Within r2SCAN on HSE06 geometries, Nb_Zr–Vac_O in m-ZrO₂ (charge +2, spin 1/2, on the O site with 3 Zr at a mean 2.09 Å, about C1 symmetry, nucleus: Nb with 6 O at 1.93 to 2.24 Å, part of the defect and with the most spin) (remark: not checked against measurements) is found to have a ⁹³Nb quadrupolar coupling constant (C_Q) of 74.0 MHz. Nb_Hf–Nᵢ in baddeleyite-type HfO₂ (charge -1, spin 1/2, about C1 symmetry, nucleus: Nb with 7 O at 2.00 to 2.33 Å and 1 N at 2.10 Å, part of the defect and with the most spin) was studied in HSE06 hybrid DFT (remark: not checked against measurements; this charge is never the stable one), where its ⁹³Nb quadrupolar coupling constant (C_Q) equals 69.0 MHz and its η_EFG equals 0.89.